{"compound": "Fe4N3", "space_group": "I4/mmm, tetragonal", "system": "without spin polarization", "method": "DFT (r2SCAN)", "remark": "doubtful: it includes the strain energy of another functional's geometry", "energy relative to the ferromagnetic start [meV per Fe atom]": 548.4}
{"compound": "CdFeC2O6", "space_group": "R-3, rhombohedral", "system": "antiferromagnetic order between adjacent (10-10) planes", "method": "hybrid DFT (HSE06)", "remark": "doubtful: it includes the strain energy of another functional's geometry", "energy relative to the ferromagnetic start [meV per Fe atom]": -104.5}
{"compound": "Sr2Fe3O5", "space_group": "Cmmm, orthorhombic", "system": "antiferromagnetic order between adjacent (001) planes", "method": "SOGGA11", "remark": "doubtful: it includes the strain energy of another functional's geometry", "energy relative to the ferromagnetic start [meV per Fe atom]": 106.2}
{"compound": "RaSrCaFeS6", "space_group": "F-43m, cubic", "system": "without spin polarization", "method": "optB88-vdW", "remark": "doubtful: it includes the strain energy of another functional's geometry", "energy relative to the ferromagnetic start [meV per Fe atom]": 579.9}
{"compound": "CsFeI3", "space_group": "P6_3/mmc, hexagonal", "system": "without spin polarization", "method": "hybrid DFT (HSE06)", "remark": "doubtful: two programs disagree under PBEsol", "energy relative to the ferromagnetic start [meV per Fe atom]": 1881}
{"compound": "Sc2FeZn4Ge2", "space_group": "I4/mmm, tetragonal", "system": "without spin polarization", "method": "DFT (LDA)", "remark": "doubtful: it includes the strain energy of another functional's geometry", "energy relative to the ferromagnetic start [meV per Fe atom]": 306.0}
{"compound": "ZrTa2Fe3", "space_group": "P4/mmm, tetragonal", "system": "without spin polarization", "method": "WC", "remark": "doubtful: it includes the strain energy of another functional's geometry", "energy relative to the ferromagnetic start [meV per Fe atom]": 44.56}
{"compound": "FeB", "space_group": "Pnma, orthorhombic", "system": "without spin polarization", "method": "DFT (r2SCAN)", "remark": "doubtful: it includes the strain energy of another functional's geometry", "energy relative to the ferromagnetic start [meV per Fe atom]": 287.5}
{"compound": "Cd3Y4Fe2", "space_group": "P2/m, monoclinic", "system": "without spin polarization", "method": "DFT (r2SCAN)", "remark": "doubtful: it includes the strain energy of another functional's geometry", "energy relative to the ferromagnetic start [meV per Fe atom]": 506.6}
{"compound": "Cs2FeBrF6", "space_group": "I4/mmm, tetragonal", "system": "antiferromagnetic order between adjacent (101) planes", "method": "PBEsol+SOC", "remark": "doubtful: it includes the strain energy of another functional's geometry", "energy relative to the ferromagnetic start [meV per Fe atom]": -150.2}
{"compound": "ScFeAl2", "space_group": "Cmcm, orthorhombic", "system": "antiferromagnetic order between adjacent (001) planes", "method": "DFT (r2SCAN)", "remark": "doubtful: it includes the strain energy of another functional's geometry", "energy relative to the ferromagnetic start [meV per Fe atom]": 38.04}
{"compound": "Sr3LaTa2Fe2O12", "space_group": "P1, triclinic", "system": "without spin polarization", "method": "BEEF-vdW", "remark": "doubtful: it includes the strain energy of another functional's geometry", "energy relative to the ferromagnetic start [meV per Fe atom]": 730.4}
{"compound": "Cs2FeF6", "space_group": "P-3m1, trigonal", "system": "without spin polarization", "method": "AM05", "remark": "doubtful: it includes the strain energy of another functional's geometry", "energy relative to the ferromagnetic start [meV per Fe atom]": 676.2}
{"compound": "FeSnPb", "space_group": "Ima2", "system": "spins alternating (110) planes", "method": "r2SCAN+rVV10", "remark": "doubtful: it includes the strain energy of another functional's geometry", "energy relative to the ferromagnetic start [meV per Fe atom]": 160.9}
{"compound": "Fe2InSi", "space_group": "P4/mmm, tetragonal", "system": "without spin polarization", "method": "RPA@PBEsol", "remark": "doubtful: it includes the strain energy of another functional's geometry", "energy relative to the ferromagnetic start [meV per Fe atom]": 17.22}
{"compound": "FePt2", "space_group": "I4_1/amd, tetragonal", "system": "antiferromagnetic order between adjacent (110) planes", "method": "rMS-RPBEl", "remark": "doubtful: it includes the strain energy of another functional's geometry", "energy relative to the ferromagnetic start [meV per Fe atom]": 140.3}